Calculated properties

1. MgHfIr₂ in P4/mmm, iridium-193 Mössbauer spectra: r2SCAN meta-GGA Ir IS vs. Ir metal 0.47 mm/s
2. SrIr₄In₆ in I-42m, iridium-193 Mössbauer spectra: r2SCAN meta-GGA Ir IS vs. Ir metal -0.48 mm/s
3. Mg8RhIr2 in Immm, 193Ir Mössbauer spectrum: r2SCAN meta-GGA Ir IS vs. Ir metal 1.11 mm/s
4. NiIr2Zn5 in I4/mmm, 193Ir Mössbauer spectrum: r2SCAN meta-GGA Ir IS vs. Ir metal -0.90 mm/s
5. Sr₂Ir₂Ga₂B in C2/m, iridium-193 Mössbauer spectra: r2SCAN meta-GGA Ir IS vs. Ir metal 0.80 mm/s
6. Ba₄Sr₅Ir in I4/mmm, iridium-193 Mössbauer spectra: r2SCAN meta-GGA Ir IS vs. Ir metal 2.66 mm/s
7. IrPd2Al2 in Cmmm, 193Ir Mössbauer spectrum: r2SCAN meta-GGA Ir IS vs. Ir metal -0.37 mm/s
8. LaIrGeSi in Cmcm, iridium-193 Mössbauer spectra: r2SCAN meta-GGA Ir IS vs. Ir metal 0.83 mm/s
9. Li₂IrGa in F-43m, iridium-193 Mössbauer spectra: r2SCAN meta-GGA Ir IS vs. Ir metal 0.69 mm/s, nuclear quadrupole splitting of Ir 0.00 mm/s
10. KIr₄O₈ in I4/m, iridium-193 Mössbauer spectra: r2SCAN meta-GGA Ir IS vs. Ir metal -1.16 mm/s
11. IrAl2 in Pnma, 193Ir Mössbauer spectrum: r2SCAN meta-GGA Ir IS vs. Ir metal 0.39 mm/s
12. Sc₂IrAgGa₄ in Amm2, iridium-193 Mössbauer spectra: r2SCAN meta-GGA Ir IS vs. Ir metal 0.09 mm/s
13. Zr₂IrGe₂ in P4/mbm, iridium-193 Mössbauer spectra: r2SCAN meta-GGA Ir IS vs. Ir metal -0.53 mm/s
14. RhIrIn₂ in Pmmm, iridium-193 Mössbauer spectra: r2SCAN meta-GGA Ir IS vs. Ir metal -1.48 mm/s
15. SrY2IrO6 in P21/c, 193Ir Mössbauer spectrum: r2SCAN meta-GGA Ir IS vs. Ir metal -1.22 mm/s
16. VFe2Ir in P4/mmm, 193Ir Mössbauer spectrum: r2SCAN meta-GGA Ir IS vs. Ir metal 1.33 mm/s